Calculated properties

When TiIr2Au (P4/mmm) is calculated with PET-OMAD-S (machine-learned potential), the elastic constant C44 is 171.0 GPa, the Poisson's ratio (Hill average) is 0.265, the longitudinal speed of sound in a polycrystal is 5.010 km/s, the transverse speed of sound in a polycrystal is 2.833 km/s and the elastic Debye temperature is 383.1 K.
When Li2AgZn (P4/mmm) (P = 6 GPa) is calculated with HISS, the volume is 13.9 Å³/atom.
We ran PET-OMAD-S (machine-learned potential) on ordered Mg0.8Zn0.2O (Immm) (P = 2 GPa) and found that its mean lattice thermal conductivity at 300 K is 17.36 W/(m K) and its mean lattice thermal conductivity at 300 K with a single isotope of each element is 18.13 W/(m K).
When MgPt3Ag2 (P-3m1) is calculated with hybrid DFT (HSE06), the volume is 16.0 Å³/atom.
When TaVMoRu (F-43m) is calculated with hybrid DFT (HSE06), the volume is 14.8 Å³/atom.
When Ir3Au (R-3m) is calculated with SevenNet-0 (machine-learned potential), the volume is 15.4 Å³/atom.
When TaW5 (P-3m1) is calculated with DFT (r2SCAN), the resistivity from phonons at 300 K (in the basal plane) is 4.243 μΩ cm, the resistivity from phonons at 300 K (along c) is 4.611 μΩ cm, the electron-phonon coupling constant λ is 0.184 and the electrons' mean free path at 300 K is 25.48 nm.
When Ta6CSb (R-3) is calculated with r2SCAN+rVV10, the density of states within about 0.2 eV of the Fermi level is 0.657 states/eV per atom.
When PtZn2Al (P4/mmm) is calculated with DFT (r2SCAN), the density is 10.33 g/cm³, the mean distance to the nearest neighbour is 2.674 Å, the lattice constant a is 3.781 Å, the lattice constant c is 3.967 Å and the mean distance from the Zn site to its 13 nearest neighbours is 2.800 Å.
We ran DFT (LDA) on BeCN2 (I-4m2) (+1% [001] uniaxial strain) and found that its energy relative to the unstrained cell is 1.138 meV/atom and its uniaxial stress, positive in tension is 4.343 GPa.
We ran DFT (r2SCAN) on Mg2PdO4 (Cmmm) and found that its static dielectric constant is 8.8.
We ran DFT (r2SCAN) on Hf2TiCoV4Ge4 (Amm2) (P = 5 GPa) and found that its lattice constant a is 5.095 Å, its lattice constant b is 5.096 Å, its lattice constant c is 13.91 Å, its density is 8.809 g/cm³, its mean distance to the nearest neighbour is 2.561 Å and its shortest distance from Hf to its first shell of neighbours is 2.608 Å.
We ran hybrid DFT (HSE06) on Ag2CdSiS3Se (Cm) and found that its lattice constant a is 8.012 Å, its lattice constant b is 7.902 Å, its lattice constant c is 7.094 Å, its density is 4.736 g/cm³, its mean distance to the nearest neighbour is 2.315 Å and its β of the conventional cell is 123.9 °.
When VTe4 (P4/mcc) is calculated with DFT (PBEsol), the volume is 27.1 Å³/atom.
We ran PBEsol+DMFT on Zr2Co (I4/mcm) and found that its largest lasting moment of a d shell in the paramagnet is 0.156 μB, its largest instantaneous moment of a d shell is 1.443 μB and its mass enhancement of the quasiparticles is 1.131.
When Ca4Ga2Al (R-3m) is calculated with r2SCAN-L, the density of states within about 0.2 eV of the Fermi level is 0.499 states/eV per atom.
We ran HISS+SOC on MoWO5 (Amm2) and found that its density of states within about 0.2 eV of the Fermi level is 0.223 states/eV per atom.
When ZnBiI (Cmcm) (+0.8% [001] uniaxial strain) is calculated with DFT (LDA), the calculated band gap is 0.00 eV.
When PbCd3Se2Te2 (Cm) is calculated with DFT (PBEsol), the density is 7.659 g/cm³, the mean distance to the nearest neighbour is 2.901 Å, the lattice constant a is 13.87 Å, the lattice constant b is 4.195 Å, the lattice constant c is 7.253 Å and the β of the conventional cell is 100.1 °.
We ran DFT (r2SCAN) on sodium lanthanum sulfide (R-3m) and found that its volume is 25.6 Å³/atom.
We ran hybrid DFT (HSE06) on Lu3Cu2AgO6 (C2/m) and found that its formation energy is -2.44 eV/atom.
When Si2CGe (P63mc) is calculated with GFN1-xTB (tight binding), the density of states within about 0.2 eV of the Fermi level is 0.059 states/eV per atom.
We ran DFT (PBEsol) on Na4BaAs2 (R-3m) (remark: doubtful) and found that its mean electronic relative permittivity is 10.01 and its long-wavelength refractive index (mean over directions) is 3.164.
We ran DFT (r2SCAN) on ZnPb3S3Se (R3m) and found that its formation energy is -0.61 eV/atom.